DFT results

tetragonal Ba4ZnIn in No. 123 / PET-MAD-S 1.6 (machine-learned potential) / volume 45.2 Å³ per atom
B11 TiAg in P4/nmm / PBEsol+SOC / calculated band gap 0.00 eV
orthorhombic YSc2AlN4 in No. 65, +3.6% biaxial strain parallel to (010) / DFT-r2SCAN / lattice constant a 6.571 Å / lattice constant b 8.806 Å / lattice constant c 3.298 Å / density 4.557 g/cm³ / mean distance to the nearest neighbour 2.168 Å / shortest distance from Sc to its first shell of neighbours 2.204 Å
wurtzite InN in P63mc, -1.5% uniaxial strain along [1-100] / DFT-r2SCAN / mean transverse strain 0.479 %
cubic Ti3GaC in No. 221 / PET-OMAD-S (machine-learned potential) / Poisson's ratio (Hill average) 0.269 / longitudinal speed of sound in a polycrystal 6.887 km/s / transverse speed of sound in a polycrystal 3.871 km/s / elastic Debye temperature 532.6 K
cubic MgTiRhTl in No. 216 / TPSSh / calculated smallest direct gap 1.474 eV
hexagonal Mg4IrAuSn2 in No. 187 / MS-PBEl / volume 20.0 Å³ per atom
Ta3Tl in P4/mmm, at 4.5 GPa / HISS / density of states within about 0.2 eV of the Fermi level 0.364 states/eV per atom / mean Fermi velocity 4.657 10⁵ m/s
Cs3LiBr4 in Pm-3m / DFT-PBEsol / shear modulus (Hill average) 6.21 GPa / Young's modulus (Hill average) 16.19 GPa / highest zone-centre vibration of the computed cell 99.85 cm⁻¹ / Poisson's ratio (Hill average) 0.305 / longitudinal speed of sound in a polycrystal 2.503 km/s / transverse speed of sound in a polycrystal 1.327 km/s
MgScIrSi in F-43m / DFT-PBEsol / mean electron mass 0.32 electron masses
hexagonal CaRh3SiGe in No. 187 / DFT-HSE06 / elastic constant C44 92.39 GPa / Poisson's ratio (Hill average) 0.270 / longitudinal speed of sound in a polycrystal 6.042 km/s / transverse speed of sound in a polycrystal 3.393 km/s / elastic Debye temperature 441.5 K
cubic NbRu3B in No. 221 / rev-vdW-DF2 / density of states within about 0.2 eV of the Fermi level 0.316 states/eV per atom